Compound	Symmetry	Theory	Remark	Energy of mixing ΔE_mix (reference states: PdS2 and PtS2, both in space group P-3m1) [meV per atom]
Pt3PdS8	P-3m1, #164	SevenNet-0 (machine-learned potential)	doubtful: it includes the strain energy of another functional's geometry	-2.038
PtPdS4	P2/m, #10	r²SCAN+rVV10	doubtful: it includes the strain energy of another functional's geometry	1.318